Simulation summary

With r2SCAN, we obtain for the nitrogen-carbon pair (N_i–C_i) in 4H-SiC (P6_3mc) (4H polytype, charge -1, C1 symmetry, local vibrational mode: the 5th highest of 7) (remark: may lie within the host's longitudinal optical band) a mode frequency (harmonic) of 978 cm⁻¹, a harmonic frequency ω with nitrogen-15 substituted for the defect's nitrogen-14 atom of 973 cm⁻¹ and a vibrational frequency in the harmonic approximation with the defect's C labelled as ¹³C rather than ¹²C of 976 cm⁻¹.

Calculations on N on O's site next to interstitial H in HfO2 (Pca21) (charge 0, at a 3-fold site of O, C1 symmetry, local vibrational mode: the highest of 3, mainly a stretch of N-H) with RPBE at r²SCAN's lattice yield a mode frequency (harmonic) of 3373 cm⁻¹.

With r2SCAN, we obtain for Fe on Ga's site next to S on N's site in wurtzite GaN (P63mc) (charge +1, C3v symmetry, local vibrational mode: the highest of 2, mainly a stretch of Fe-S, in a phonon gap) (remark: its lab check passed, but had no case like this) a mode frequency (harmonic) of 397 cm⁻¹ and a harmonic LVM frequency with the defect's S as S-34 instead of S-32 of 389 cm⁻¹.

Calculations on the band of the antisymmetric C-H stretch of CH3 bonded to N (the lower in wavenumber of 2 such; 4 modes per cell) at the reacting site before the step O-H* + O-Hf(C5H5)(NMe2)2* → (O)2Hf(C5H5)(NMe2)* + HNMe2 (earlier: HfCp(NMe2)3 binds at O-H and loses NMe2 as HNMe2) on a-SiO2 (4.1 OH/nm²) (cell area 1.5 nm²) with rev-vdW-DF2 (remark: such values missed their lab check in r2SCAN+rVV10; one small patch, and a learned potential made the glass) yield an intensity-weighted mean harmonic frequency of 2929 cm⁻¹.

With PBEsol at r²SCAN's lattice, we obtain for the oxygen-chlorine pair (O_i–Cl_O) in α-Al2O3 (R-3c) (charge +1, C1 symmetry, local vibrational mode: the only one, mainly a stretch of O-O) (remark: its lab check passed, but had no case like this; the structure may be metastable in r2SCAN) a mode frequency (harmonic) of 1110 cm⁻¹.

Calculations on the band of the symmetric Mo-Cl stretch of Cl bonded to Mo (mixed with the motion of the slab's own bonds; one mode per cell) at the reacting site after the step Si-H* + MoCl5 → Si-MoCl4* + HCl on H-saturated Si(100)-2×1 (two H per dimer, one on each Si) (cell area 1.2 nm²) with rev-vdW-DF2 (remark: the product may have lower forms; less sure, as it couples to atoms that were held) yield a harmonic normal-mode frequency of 366 cm⁻¹.

With r²SCAN+rVV10, we obtain for the band of the bend of NH bonded to three Ti (the 2nd highest in wavenumber of 3 such; 10 modes per cell) on TiN(111), with a full layer of NH in the places of the next N (cell area 0.9 nm²) (remark: such values missed their lab check in r2SCAN+rVV10; an idealized termination; less sure, as it couples to atoms that were held) an intensity-weighted mean harmonic frequency of 638 cm⁻¹ and an ω_harm (D in place of H) of 556 cm⁻¹.

With HSE06 at r²SCAN's lattice, we obtain for the hydrogen-tin pair (H_i–Sn_Ga) in ZB GaAs (charge 0, C3v symmetry, local vibrational mode: the 2nd highest of 2, a bend or wag of H across its bond to Sn, 2-fold degenerate) a harmonic mode frequency ω (64-site supercell, Brillouin zone sampled at one point) of 761 cm⁻¹.

With PBEsol at r²SCAN's lattice, we obtain for the nitrogen interstitial (N_i) in B4 ZnO (charge 0, Cs symmetry, local vibrational mode: the 3rd highest of 3, in a phonon gap) (remark: its lab check passed, but had no case like this) a mode frequency (harmonic) of 329 cm⁻¹.

Calculations on interstitial H next to interstitial N in wurtzite AlN (P63mc) (charge -2, Cs symmetry, local vibrational mode: the highest of 4) with PBEsol at r²SCAN's lattice yield a harmonic mode frequency ω (72-site supercell, Brillouin zone sampled at one point) of 1771 cm⁻¹.

With r²SCAN+rVV10, we obtain for the band of the in-plane vibration of H bonded to three Ru (the lower in wavenumber of 2 such; one mode per cell) at the reacting site before the step OMe* + H* → MeOH (earlier: MeOH dissociates at a bond to H) on bare Ru(0001) (1.0 nm² cell) (remark: such values missed their lab check in r2SCAN+rVV10) a harmonic normal-mode frequency of 767 cm⁻¹ and an ω_harm (D in place of H) of 543 cm⁻¹.

With r²SCAN+rVV10, we obtain for the band of the rock of NH2 bonded to Si (2 modes per cell) at the reacting site before the step N-H* + SiMe2(NMe2)2 → N-SiMe2(NMe2)* + HNMe2 on β-Si3N4(0001) functionalized with NH2 at 6.0/nm² and NH at 6.0/nm² (cell area 1.5 nm²) (remark: such values missed their lab check in r2SCAN+rVV10; less sure, as it couples to atoms that were held) an intensity-weighted mean harmonic frequency of 879 cm⁻¹ and an ω_harm (D in place of H) of 705 cm⁻¹.

Calculations on Ga on Hf's site next to N on O's site in HfZrO4 (Pc) (polar orthorhombic phase, Hf and Zr in alternate (001) planes, charge +2, at a 4-fold site of O, C1 symmetry, local vibrational mode: the only one) with RPBE at r²SCAN's lattice (remark: its lab check passed, but had no case like this) yield a mode frequency (harmonic) of 918 cm⁻¹.

Calculations on gaseous PF2⁺ (singlet, cation of: phosphorus difluoride) with ωB97X-D3(BJ) yield a mode 1 harmonic frequency (3 modes sorted low to high) of 410 cm⁻¹, a mode 2 harmonic frequency (3 modes sorted low to high) of 1034 cm⁻¹ and a mode 3 harmonic frequency (3 modes sorted low to high) of 1071 cm⁻¹.

With ωB97X-D3(BJ), we obtain for gaseous CdF2 (name: cadmium difluoride) a mode 1 harmonic frequency (4 modes sorted low to high) of 133 cm⁻¹, a mode 2 harmonic frequency (4 modes sorted low to high) of 135 cm⁻¹, a mode 3 harmonic frequency (4 modes sorted low to high) of 544 cm⁻¹ and a mode 4 harmonic frequency (4 modes sorted low to high) of 645 cm⁻¹.

With r²SCAN+rVV10, we obtain for the band of the rock of OH2 bonded to Zr (mixed with the wag of OH2 bonded to Zr; bend of OH bonded to two Zr; one mode per cell) on hydroxylated monoclinic ZrO2(-111), with 2.3 terminal OH, 2.3 bridging OH and 2.3 H2O per nm² (1.3 nm² cell) (remark: such values missed their lab check in r2SCAN+rVV10) a harmonic normal-mode frequency of 705 cm⁻¹ and an ω_harm (D in place of H) of 523 cm⁻¹.

Calculations on the band of the Si-H stretch of SiH3 bonded to Ge (one mode per cell) at the reacting site before the step SiH3* → SiH* + H2(g) (at two bonded surface atoms (Ge-SiH3 and Ge-H)) on H/Ge(110) (H-capped everywhere but the reacting site) (cell area 1.4 nm²) with r²SCAN+rVV10 yield a harmonic normal-mode frequency of 2240 cm⁻¹, a Morse estimate of the anharmonic vibrational wave number of 2163 cm⁻¹ and an ω_harm (D in place of H) of 1616 cm⁻¹.

With r2SCAN, we obtain for the molybdenum-carbon pair (Mo_In–C_O) in cubic In2O3 (charge +3, C1 symmetry, local vibrational mode: the 2nd highest of 2) (remark: its lab check passed, but had no case like this) a mode frequency (harmonic) of 687 cm⁻¹ and a vibrational frequency in the harmonic approximation with the defect's C labelled as ¹³C rather than ¹²C of 672 cm⁻¹.

Calculations on the tantalum-nitrogen pair (Ta_Mo–N_S) in 2H-MoS2 (P6_3/mmc) (2H polytype, at the measured lattice, charge 0, Cs symmetry, local vibrational mode: the 2nd highest of 4) with HSE06 yield a mode frequency (harmonic) of 620 cm⁻¹.

With r2SCAN, we obtain for the silicon-aluminum pair (Si_Ga–Al_Ga) in monoclinic InGaZnO4 (P2/m) (Ga and Zn ordered in rows, charge +1, C1 but nearly Cs symmetry, local vibrational mode: the 4th highest of 6) (remark: its lab check passed, but had no case like this) a mode frequency (harmonic) of 795 cm⁻¹ and an ω_harm (defect ²⁸Si → ³⁰Si) of 793 cm⁻¹.

With rev-vdW-DF2, we obtain for the band of the antisymmetric C-H stretch of CH3 bonded to C (2 modes per cell) at the reacting site after the step EtSH → SEt* + H* (EtSH dissociates at a bond to H) on bare Mo(110) surface (cell area 1.1 nm²) (remark: such values missed their lab check in r2SCAN+rVV10; the product may have lower forms) an intensity-weighted mean harmonic frequency of 3006 cm⁻¹.

Calculations on gaseous SiFCl⁺ (doublet, cation of: chlorofluorosilylene) with ωB97X-D3(BJ) yield a mode 1 harmonic frequency (3 modes sorted low to high) of 240 cm⁻¹, a mode 2 harmonic frequency (3 modes sorted low to high) of 635 cm⁻¹ and a mode 3 harmonic frequency (3 modes sorted low to high) of 1032 cm⁻¹.